Simulation summary

r2SCAN gives N trapped at a vacancy of Si in TaSi2 (space group P6222) (N next to 1 Si and 2 Ta) a minimum N-Si distance of 1.76 angstrom, a minimum N-Ta distance of 1.99 angstrom and a distance from N to the nearest ideal Si lattice site (vacant) of 1.27 angstrom.